monoclinic Ba₂Ca₂Au₄As₃P (Cm, monoclinic), at p = 3 GPa; DFT (PBEsol); volume 22.5 Å³/atom